[r2SCAN+rVV10] 6-atom iridium cluster on the α-cristobalite SiO2(101) surface functionalized with 4.9 Si-CH3 groups/nm², lowest form found, unreacted with the surface (remark: this method missed its lab check; rests on an intact structure that is metastable against reacting with the surface): energy per atom to break the cluster up completely into isolated adatoms on the surface = 3.57 eV, E_(N−1) + E_1 − E_N (adsorbed clusters and isolated adatom) = 5.03 eV, formation energy per atom with respect to bulk metal = 3.38 eV, binding energy per atom relative to free atoms (positive = bound) = 4.20 eV, E_frag (4 + 2 atoms, fragments adsorbed) = 4.74 eV, E_frag (3 + 3 atoms, fragments adsorbed) = 5.07 eV
[HSE06+D3(BJ)//r2SCAN+rVV10] supported W_6 cluster on surface-fluorinated α-Al2O3(0001) carrying 15.3 bridge-bonded F atoms/nm², lowest form found, unreacted with the surface (remark: the same calculation in r2SCAN+rVV10 missed its lab check; rests on an intact structure that is metastable against reacting with the surface): energy per atom to break the cluster up completely into isolated adatoms on the surface = 3.77 eV, binding energy per atom relative to free atoms (positive = bound) = 4.10 eV, E_frag (4 + 2 atoms, fragments adsorbed) = 7.49 eV
[PBEsol] Co_6 cluster on 1L-WSe2, lowest form found, unreacted with the surface (remark: the same calculation in r2SCAN+rVV10 missed its lab check; rests on an intact structure that is metastable against reacting with the surface): energy per atom to break the cluster up completely into isolated adatoms on the surface = 0.97 eV, E_(N−1) + E_1 − E_N (adsorbed clusters and isolated adatom) = 2.15 eV, formation energy per atom with respect to bulk metal = 2.15 eV, binding energy per atom relative to free atoms (positive = bound) = 3.67 eV, E_frag (4 + 2 atoms, fragments adsorbed) = 1.96 eV, E_frag (3 + 3 atoms, fragments adsorbed) = 3.45 eV
[r2SCAN+rVV10] Zn6 cluster adsorbed on the bare TiN(111) surface with Ti termination, lowest form found, unreacted with the surface (remark: this method missed its lab check; a larger cell may hold a lower, longer shape; the slab's magnetism may be an artefact): energy per atom to break the cluster up completely into isolated adatoms on the surface = 0.27 eV, E_(N−1) + E_1 − E_N (adsorbed clusters and isolated adatom) = 0.47 eV, formation energy per atom with respect to bulk metal = -0.49 eV, binding energy per atom relative to free atoms (positive = bound) = 2.18 eV, E_frag (4 + 2 atoms, fragments adsorbed) = 0.70 eV, E_frag (3 + 3 atoms, fragments adsorbed) = 0.84 eV
[PBEsol] 3-atom Ru cluster adsorbed on F-passivated Si(100)-2×1, one F bonded to every dimer atom, lowest form found, including any reaction with the surface (remark: the same calculation in r2SCAN+rVV10 missed its lab check; an atom lies within the surface; it reacts with the surface, and a lower structure may well be missing): energy per atom to break the cluster up completely into isolated adatoms on the surface = 0.59 eV, formation energy per atom with respect to bulk metal = 0.80 eV, binding energy per atom relative to free atoms (positive = bound) = 6.97 eV
[PBEsol] Al4/Ir(111), lowest form found, unreacted with the surface (remark: the same calculation in r2SCAN+rVV10 missed its lab check): energy per atom to break the cluster up completely into isolated adatoms on the surface = 0.16 eV, E_(N−1) + E_1 − E_N (adsorbed clusters and isolated adatom) = 0.12 eV, formation energy per atom with respect to bulk metal = -1.06 eV, binding energy per atom relative to free atoms (positive = bound) = 4.87 eV, E_frag (2 + 2 atoms, fragments adsorbed) = 0.49 eV
[RPBE] cluster of 4 Mg atoms on the clean (100) surface of distorted cubic TaN, lowest form found, unreacted with the surface (remark: the same calculation in r2SCAN+rVV10 missed its lab check; a larger cell may hold a lower, longer shape; a soft, vacancy-free slab, unlike the real crystal): energy per atom to break the cluster up completely into isolated adatoms on the surface = 0.37 eV, E_(N−1) + E_1 − E_N (adsorbed clusters and isolated adatom) = 0.35 eV, formation energy per atom with respect to bulk metal = 0.29 eV, binding energy per atom relative to free atoms (positive = bound) = 1.05 eV, E_frag (2 + 2 atoms, fragments adsorbed) = 0.42 eV
[PBEsol] supported Ag_4 cluster on bare InP(110), lowest form found, unreacted with the surface (remark: the same calculation in r2SCAN+rVV10 missed its lab check; an atom lies within the surface): energy per atom to break the cluster up completely into isolated adatoms on the surface = 0.57 eV, E_(N−1) + E_1 − E_N (adsorbed clusters and isolated adatom) = 0.98 eV, formation energy per atom with respect to bulk metal = 0.57 eV, binding energy per atom relative to free atoms (positive = bound) = 2.52 eV, E_frag (2 + 2 atoms, fragments adsorbed) = 0.28 eV
[rev-vdW-DF2] Rh_6 cluster on 1L-MoS2, lowest form found, unreacted with the surface (remark: the same calculation in r2SCAN+rVV10 missed its lab check): energy per atom to break the cluster up completely into isolated adatoms on the surface = 0.88 eV, E_(N−1) + E_1 − E_N (adsorbed clusters and isolated adatom) = 1.58 eV, formation energy per atom with respect to bulk metal = 1.96 eV, binding energy per atom relative to free atoms (positive = bound) = 4.15 eV, E_frag (4 + 2 atoms, fragments adsorbed) = 1.80 eV
[r2SCAN+rVV10] supported Ti_4 cluster on bare AlN(10-10), lowest form found, unreacted with the surface (remark: this method missed its lab check; the flat form isn't level): energy per atom to break the cluster up completely into isolated adatoms on the surface = 0.40 eV, E_(N−1) + E_1 − E_N (adsorbed clusters and isolated adatom) = 0.72 eV, formation energy per atom with respect to bulk metal = 0.83 eV, binding energy per atom relative to free atoms (positive = bound) = 4.05 eV
[r2SCAN+rVV10] cluster of 4 Cu atoms on bare CoSi2(111) ending in Si-Co-Si, lowest form found, unreacted with the surface (remark: this method missed its lab check; the flat form isn't level): energy per atom to break the cluster up completely into isolated adatoms on the surface = -0.48 eV, E_(N−1) + E_1 − E_N (adsorbed clusters and isolated adatom) = -0.43 eV, formation energy per atom with respect to bulk metal = -0.17 eV, binding energy per atom relative to free atoms (positive = bound) = 4.30 eV
[PBEsol] Co_4 cluster on 1L-WS2, lowest form found, unreacted with the surface (remark: the same calculation in r2SCAN+rVV10 missed its lab check): energy per atom to break the cluster up completely into isolated adatoms on the surface = 0.61 eV, formation energy per atom with respect to bulk metal = 2.04 eV, binding energy per atom relative to free atoms (positive = bound) = 3.78 eV
[RPBE] Au6/Rh(111), lowest form found, unreacted with the surface (remark: the same calculation in r2SCAN+rVV10 missed its lab check; a larger cell may hold a lower, longer shape): energy per atom to break the cluster up completely into isolated adatoms on the surface = 0.13 eV, E_(N−1) + E_1 − E_N (adsorbed clusters and isolated adatom) = 0.27 eV, formation energy per atom with respect to bulk metal = -0.12 eV, binding energy per atom relative to free atoms (positive = bound) = 2.58 eV, E_frag (4 + 2 atoms, fragments adsorbed) = 0.43 eV, E_frag (3 + 3 atoms, fragments adsorbed) = 0.26 eV
[r2SCAN+rVV10] supported Cu_2 cluster on bare GaN(10-10), lowest form found, unreacted with the surface (remark: this method missed its lab check; the flat form isn't level): energy per atom to break the cluster up completely into isolated adatoms on the surface = 0.34 eV, E_(N−1) + E_1 − E_N (adsorbed clusters and isolated adatom) = 0.68 eV, formation energy per atom with respect to bulk metal = 1.26 eV, binding energy per atom relative to free atoms (positive = bound) = 2.88 eV
[PBEsol] supported cluster of 5 antimony atoms on bare β-Mo2N(001), lowest form found, unreacted with the surface (remark: the same calculation in r2SCAN+rVV10 missed its lab check; a much lower form may have been missed): energy per atom to break the cluster up completely into isolated adatoms on the surface = -0.75 eV, E_(N−1) + E_1 − E_N (adsorbed clusters and isolated adatom) = -1.62 eV, binding energy per atom relative to free atoms (positive = bound) = 4.18 eV, E_frag (3 + 2 atoms, fragments adsorbed) = -0.20 eV
[r2SCAN+rVV10] supported Pt_3 cluster on bare MgO(100), lowest form found, unreacted with the surface (remark: this method missed its lab check): energy per atom to break the cluster up completely into isolated adatoms on the surface = 1.00 eV, E_(N−1) + E_1 − E_N (adsorbed clusters and isolated adatom) = 2.15 eV, formation energy per atom with respect to bulk metal = 2.40 eV, binding energy per atom relative to free atoms (positive = bound) = 3.71 eV
[RPBE] a 6-atom W cluster on Pt(111), lowest form found, unreacted with the surface (remark: the same calculation in r2SCAN+rVV10 missed its lab check; rests on an intact structure that is metastable against reacting with the surface): energy per atom to break the cluster up completely into isolated adatoms on the surface = 0.35 eV, E_(N−1) + E_1 − E_N (adsorbed clusters and isolated adatom) = 0.48 eV, formation energy per atom with respect to bulk metal = 1.41 eV, binding energy per atom relative to free atoms (positive = bound) = 6.24 eV, E_frag (4 + 2 atoms, fragments adsorbed) = 1.19 eV, E_frag (3 + 3 atoms, fragments adsorbed) = 0.71 eV
[PBEsol] Cu_5 supported on the 0.5 ML (2×1) phase of O chemisorbed in the threefold hollows of Mo(110), lowest form found, unreacted with the surface (remark: the same calculation in r2SCAN+rVV10 missed its lab check; a larger cell may hold a lower, longer shape): energy per atom to break the cluster up completely into isolated adatoms on the surface = 0.25 eV, E_(N−1) + E_1 − E_N (adsorbed clusters and isolated adatom) = 0.25 eV, formation energy per atom with respect to bulk metal = 0.81 eV, binding energy per atom relative to free atoms (positive = bound) = 3.26 eV
[r2SCAN+rVV10] Ta5/Cu(100), lowest form found, unreacted with the surface (remark: this method missed its lab check): energy per atom to break the cluster up completely into isolated adatoms on the surface = 1.89 eV, E_(N−1) + E_1 − E_N (adsorbed clusters and isolated adatom) = 2.09 eV, formation energy per atom with respect to bulk metal = 1.82 eV, binding energy per atom relative to free atoms (positive = bound) = 6.49 eV, E_frag (3 + 2 atoms, fragments adsorbed) = 2.70 eV
[PBEsol] supported cluster of 3 silver atoms on bare β-Si3N4(0001), lowest form found, unreacted with the surface (remark: the same calculation in r2SCAN+rVV10 missed its lab check; the surface is metastable, as it has a lower form; the flat form isn't level): energy per atom to break the cluster up completely into isolated adatoms on the surface = 0.16 eV, E_(N−1) + E_1 − E_N (adsorbed clusters and isolated adatom) = 0.19 eV, formation energy per atom with respect to bulk metal = 0.50 eV, binding energy per atom relative to free atoms (positive = bound) = 2.59 eV
[r2SCAN+rVV10] Ru_3 adsorbed on pristine rutile TiO2(110), lowest form found, unreacted with the surface (remark: this method missed its lab check; depends on the slab's thickness): energy per atom to break the cluster up completely into isolated adatoms on the surface = 1.34 eV, E_(N−1) + E_1 − E_N (adsorbed clusters and isolated adatom) = 1.91 eV, formation energy per atom with respect to bulk metal = 2.83 eV, binding energy per atom relative to free atoms (positive = bound) = 3.84 eV
[PBEsol] 1T-PtSe2-monolayer-supported Ru6 cluster, lowest form found, unreacted with the surface (remark: the same calculation in r2SCAN+rVV10 missed its lab check; rests on an intact structure that is metastable against reacting with the surface): energy per atom to break the cluster up completely into isolated adatoms on the surface = 1.30 eV, E_(N−1) + E_1 − E_N (adsorbed clusters and isolated adatom) = 2.50 eV, formation energy per atom with respect to bulk metal = 2.50 eV, binding energy per atom relative to free atoms (positive = bound) = 5.27 eV, E_frag (3 + 3 atoms, fragments adsorbed) = 4.29 eV
[RPBE] W2/Ru(0001), lowest form found, unreacted with the surface (remark: the same calculation in r2SCAN+rVV10 missed its lab check): energy per atom to break the cluster up completely into isolated adatoms on the surface = -0.12 eV, E_(N−1) + E_1 − E_N (adsorbed clusters and isolated adatom) = -0.24 eV, formation energy per atom with respect to bulk metal = 1.46 eV, binding energy per atom relative to free atoms (positive = bound) = 6.19 eV
[HSE06+D3(BJ)//r2SCAN+rVV10] Ni_6 supported on single-layer h-BN, lowest form found, unreacted with the surface (remark: the same calculation in r2SCAN+rVV10 missed its lab check): energy per atom to break the cluster up completely into isolated adatoms on the surface = 1.72 eV, binding energy per atom relative to free atoms (positive = bound) = 1.95 eV, E_frag (4 + 2 atoms, fragments adsorbed) = 2.90 eV